With PW91, we obtain for Si4GeC3 (No. 215) (uniaxial strain ∥ [111]: +2%) an atomic volume of 13 Å^3/atom.
Calculations on InAlO3 (No. 194) with DFT (PBE) yield an atomic volume of 11 Å^3/atom.
Calculations on TaNbN2 (No. 5) ((010) plane strained biaxially by +1%) with PET-MAD-S 1.6 (machine-learned potential) yield an atomic volume of 12 Å^3/atom.
Calculations on TaMoC2 (No. 166) ((10-10) plane strained biaxially by +1.2%) with r2SCAN meta-GGA (remark: doubtful: it includes the strain energy of another functional's geometry) yield an energy difference ΔE with respect to the unstrained lattice of 0.271 meV/atom.